DD-PBE0 on HSE06 geometries gives an Y-for-Hf substitution (YHf) in HfO₂ (Pca2₁, #29) (charge 0, spin 1/2, about C1 symmetry, nucleus: O with 3 Hf at 2.05 to 2.15 Å, 2.71 Å from the atom with the most spin) (remark: a lower, rearranged state exists; the defect's images may have set the spin's place; the electron may be partly the host's own) an isotropic part of the ¹⁷O hyperfine tensor of -5.14 MHz, an A_dip(¹⁷O) (A∥ = A_iso + 2A_dip) of -6.86 MHz, a ¹⁷O quadrupolar coupling constant CQ of 1.06 MHz and a spin density integrated over the atom's Voronoi cell of 0.038 electrons.
DD-PBE0 on HSE06 geometries predicts that the H-vacancy pair (Hᵢ–V_Al) in theta-Al₂O₃ (charge +1, spin 3/2, on the Al site with 4 O at a mean 1.77 Å, about Cs symmetry, nucleus: O with 3 Al at 1.75 to 1.85 Å, 2.65 Å from the atom with the most spin, mean of 2 alike) has an isotropic part of the ¹⁷O hyperfine tensor of -2.72 MHz, an A_dip(¹⁷O) (A∥ = A_iso + 2A_dip) of -1.50 MHz, a ¹⁷O quadrupolar coupling constant CQ of 3.71 MHz and a spin density integrated over the atom's Voronoi cell of 0.025 electrons.